(10-11) D019 Mn3Ga surface (P63/mmc), outermost layer 2 Mn, subsurface MnGa / r2SCAN meta-GGA / surface energy 1.64 J/m2
(001) NbNiGe surface (Pnma), outermost layer Nb, subsurface Ge / r2SCAN meta-GGA / surface energy 2.49 J/m2
(100) orthorhombic Y2W3O12 surface, outermost layer O, subsurface O and WO / r2SCAN meta-GGA / surface energy 0.41 J/m2
(103) LaRu2Ge2 surface (I4/mmm), outermost layer Ru, subsurface Ge / r2SCAN meta-GGA / surface energy 1.45 J/m2
(110) Zr4NbC4 surface (I4/m), outermost layer a half-occupied layer of Nb, subsurface ZrC / r2SCAN meta-GGA / surface energy 2.50 J/m2
(01-15) Ba3V2Se8 surface (R-3m), outermost layer 3 Se, subsurface Se / r2SCAN+rVV10 / surface energy 0.38 J/m2
(10-12) KScMo2O8 surface (P-3m1), outermost layer a half-occupied layer of O, subsurface a half-occupied layer of O and MoO2 / r2SCAN meta-GGA / surface energy 0.33 J/m2
(100) BaVO2(SeO3)F surface (Pbca), outermost layer O, subsurface V / r2SCAN meta-GGA / surface energy 0.38 J/m2
karelianite (V2O3), (0001) slab, outermost layer V, subsurface 3 O / r2SCAN meta-GGA / surface energy 1.57 J/m2
(010) NiPd4Al surface (Cmmm), outermost layer 2 Pd, subsurface NiAl / r2SCAN meta-GGA / surface energy 1.58 J/m2
(110) NaAlP2S6 surface (Fdd2), outermost layer 2 S (out of 6 S), subsurface 4 S (out of 6 S) and P / r2SCAN meta-GGA / surface energy 0.21 J/m2
La2ZnRhO6 (P21/c), (11-3) surface, ending in O over 3 O / r2SCAN meta-GGA / surface energy 1.25 J/m2
SnVSbO6 (P42nm), (110) surface, ending in 3 O over Sn2V2Sb2O6 / r2SCAN+U / surface energy 1.15 J/m2
(010) Ag3NbSe2S2 surface (Cmm2), outermost layer a half-occupied layer of Ag, subsurface S / r2SCAN+rVV10 / surface energy 0.55 J/m2
Hf2CuAu (P4mm), (100) surface, ending in half a plane of HfCu over HfAu / r2SCAN meta-GGA / surface energy 2.17 J/m2
(001) C6H18MnN4Se3Sn surface (P-1), outermost layer H, subsurface 2 H / r2SCAN+rVV10 / surface energy 0.11 J/m2